Computed values

orthorhombic Bi2HfS5 [Cmcm]; HSE; calculated lowest direct bandgap: 2.13 eV; calculated E_g (with SOC): 1.39 eV; calculated SOC-corrected minimum direct gap: 1.55 eV